DFT results

Calculations on gaseous ScI⁺ (doublet, cation of: scandium monoiodide) with ωB97X-D3(BJ) yield a distance between Sc and I of 2.556 Å.

Calculations on gaseous ScI2(OH) (name: hydroxodiiodoscandium) with ωB97X-D3(BJ) yield a scandium–iodine distance (centre to ligand) of 2.636 Å, a distance between Sc and O of 1.821 Å, a θ(I–Sc–I) of 122 degrees and an I–Sc–O valence angle of 119 degrees.